{"compound": "HfTaC", "space_group": "P3m1", "method": "r²SCAN", "volume [Å³ per atom]": 14.9}
{"compound": "8H-CSi", "experiment": "CSi (phase not stated): formation enthalpy -65.3 kJ/mol (298 K, marked uncertain)", "method": "revPBE", "remark": "doubtful: it includes the strain energy of another functional's geometry", "energy of formation [eV per atom]": -0.27}
{"compound": "cubic AgPt₇", "space_group": "#225", "method": "GGA-PBEsol", "energy of formation [eV per atom]": 0.00}
{"compound": "orthorhombic O₅STi", "space_group": "#62", "system": "under biaxial strain of +1.6% in the (100) plane", "method": "GGA-PBE", "longest distance from S to its first shell of neighbours [Å]": 1.496, "strain normal to the (100) plane [%]": -1.073}
{"compound": "rhombohedral AlGaInS₆Sc", "space_group": "#146", "method": "GGA-PBE", "calculated smallest direct gap [eV]": 1.678}
{"compound": "HfSn2GeO8", "space_group": "Cmm2", "system": "+3% uniaxial strain along [100]", "method": "r²SCAN", "hole mass (harmonic mean over directions) [m_e]": 1.607}
{"compound": "monoclinic AlGaInP₃", "space_group": "#8", "system": "Cm-ordered, unlike-pair fraction 71%", "method": "GGA-PBE", "lattice constant a [Å]": 13.25, "lattice constant b [Å]": 3.989, "lattice constant c [Å]": 5.661, "density [g/cm³]": 3.738, "mean distance to the nearest neighbour [Å]": 2.409}
{"compound": "orthorhombic B₂FeMn", "space_group": "#26", "method": "RPBE", "energy of formation [eV per atom]": -0.43}
{"compound": "trigonal CaCl₆PbSn", "space_group": "#149", "method": "GGA-PBEsol", "remark": "doubtful", "hole mass (harmonic mean over directions) [m_e]": 0.851}
{"compound": "trigonal Al₂InP₃", "space_group": "#156", "system": "under biaxial strain of -1.2% in the (0001) plane", "method": "GW (G0W0@PBE)", "calculated band gap [eV]": 1.76}
{"compound": "cubic FeO₆Sr₂Zr", "space_group": "#225", "system": "uniaxial [110] strain of -0.8%", "method": "GGA-PBEsol", "density of states within about 0.2 eV of the Fermi level [states/eV per atom]": 0.358, "spin polarisation near the Fermi level [%]": -99.99, "largest spin moment on one atom [μB]": 1.683}
{"compound": "orthorhombic HfO₈Ti₂Zr", "space_group": "#21", "system": "uniaxial [010] strain of -3%", "method": "mBJ", "remark": "doubtful", "hole mass (harmonic mean over directions) [m_e]": 2.727}